Computed values

monoclinic HfO2 [P21/c], La(Hf)–Cu(i), charge +1, spin 1/2, about C1 symmetry, nucleus: O with 1 Cu at 1.91 Å, 2 Hf at 2.06 to 2.17 Å and 1 La at 2.34 Å, 1.91 Å from the atom with the most spin by DD-PBE0 on HSE06 geometries => ¹⁷O isotropic hyperfine coupling constant -38.7 MHz, ¹⁷O anisotropic hfi parameter (A∥ − a)/2 -16.1 MHz, quadrupolar coupling constant χ of oxygen-17 -4.15 MHz, Voronoi atomic spin population ρ 0.089 electrons
alpha-Al2O3 [R-3c], Bi on Al's site, charge -1, spin 1/2, about C3 symmetry, nucleus: O with 4 Al at 1.88 to 2.00 Å, 2.95 Å from the atom with the most spin, mean of 3 alike by PBEsol on HSE06 geometries => ¹⁷O isotropic hyperfine coupling constant -60.5 MHz, ¹⁷O anisotropic hfi parameter (A∥ − a)/2 -5.11 MHz, quadrupolar coupling constant χ of oxygen-17 2.14 MHz, Voronoi atomic spin population ρ 0.060 electrons
monoclinic ZrO2, Nb(Zr)–Y(Zr), charge +1, spin 1/2, about C1 symmetry, nucleus: O with 3 Zr at 2.03 to 2.17 Å, 2.77 Å from the atom with the most spin by DD-PBE0 on HSE06 geometries => ¹⁷O isotropic hyperfine coupling constant -9.21 MHz, ¹⁷O anisotropic hfi parameter (A∥ − a)/2 -10.5 MHz, quadrupolar coupling constant χ of oxygen-17 -1.37 MHz, Voronoi atomic spin population ρ 0.061 electrons